DFT-r2SCAN run on Sr2CrReO6 (Fm-3m) finished: ΔHf = -2.6 eV per atom
DFT-r2SCAN run on FInMg2 (P6_3/mmc), nonmagnetic calculation finished: ΔHf = -1.1 eV per atom
DFT-r2SCAN run on olivine-type CaGaO4Y finished: ΔHf = -3.1 eV per atom
DFT-r2SCAN run on Ge3Sr5 (I4/mcm) finished: ΔHf = -0.7 eV per atom
r²SCAN+rVV10 run on Al2Ge2O8Pb (P-3) finished: ΔHf = -2.3 eV per atom
DFT-r2SCAN run on Bi16FeO56Sn15 (P-1) finished: ΔHf = -1.6 eV per atom
DFT-HSE06 run on C2Pr2Te (C2/c) finished: ΔHf = -0.8 eV per atom
DFT-r2SCAN run on CoLiSiTi (F-43m) finished: ΔHf = -0.6 eV per atom
DFT-r2SCAN run on BeAlSiO4(OH) (P21/c) finished: ΔHf = -2.8 eV per atom; vs experiment: formation enthalpy -2533 kJ/mol, or -2.9169 eV/atom (euclase, 298 K)
DFT-r2SCAN run on Lu2MgS4 (Pnma) finished: ΔHf = -2.1 eV per atom
DFT-r2SCAN run on CuGaMg2S4 (I-4) finished: ΔHf = -1.2 eV per atom
r²SCAN+rVV10 run on I6Li2Zr (P-31c), nonmagnetic calculation finished: ΔHf = -1.2 eV per atom
DFT-r2SCAN run on H2Ta (Fm-3m) finished: ΔHf = -0.1 eV per atom
DFT-r2SCAN run on ScTl3 (Pm-3m) finished: ΔHf = -0.1 eV per atom
DFT-r2SCAN run on Au3Zr4 (I4/mmm) finished: ΔHf = -0.5 eV per atom
DFT-r2SCAN run on Hf2TiO6 (Pbcn) finished: ΔHf = -3.6 eV per atom
DFT-r2SCAN run on Al2CaO4 (Pna2_1) finished: ΔHf = -3.3 eV per atom; vs experiment: Al2CaO4 (P21/c): formation enthalpy -2323 kJ/mol (298 K)
DFT-r2SCAN run on NRu16 (P-3m1), nonmagnetic calculation finished: ΔHf = 0.1 eV per atom
r²SCANh run on BiMo8O48Sc15 (Fmm2) finished: ΔHf = -3.0 eV per atom
DFT-r2SCAN run on PtSiY2 (Amm2) finished: ΔHf = -1.1 eV per atom
DFT-r2SCAN run on Co3Mg2Si (R-3m) finished: ΔHf = -0.2 eV per atom
DFT-r2SCAN run on Co12O35Sr18 (P1) finished: ΔHf = -2.3 eV per atom
r²SCAN+rVV10 run on AuGe16In16Te47 (Cm) finished: ΔHf = -0.2 eV per atom
r²SCAN+U run on HfV3O9 (P21/c) finished: ΔHf = -2.7 eV per atom